Calculated properties

Formula, Space group, System, Functional, Remark, Phonon thermal conductivity at 300 K with defect-induced force-constant changes but no mass difference [W/m-K]
3C-SiC, F-43m, "K on Si's site, charge +1, 2 unpaired electrons, no free-carrier scattering, 1e20 defects/cm³", r2SCAN + T-matrix and Boltzmann transport, this method missed its lab check on dopants that give free carriers; the defect's scattering is probably a little low; leaves out scattering by the defect's spin or reorientation; may not be converged in the phonon mesh, 211